According to PBE, TiAlCo6 [P4/mmm] has a DOS within ~0.2 eV of E<sub>F</sub> of 1.303 states/eV per atom, a spin polarization near the Fermi level of -82.52 % and a highest spin magnetic moment among all atomic sites of 1.403 Bohr magnetons.

According to r²SCAN+rVV10, AlBP2 [Cmm2] has a DOS within ~0.2 eV of E<sub>F</sub> of 0.038 states/eV per atom.

According to MACE-MPA-0 (machine-learned potential), Al<sub>3</sub>NPAs [P3m1] (+1% biaxial strain in the (0001) plane) has a V/N of 18.0 Å³/atom.

At the PBE level, a nanosheet of SnYSbTe<sub>4</sub> shows an electron band mass of 0.22 mₑ.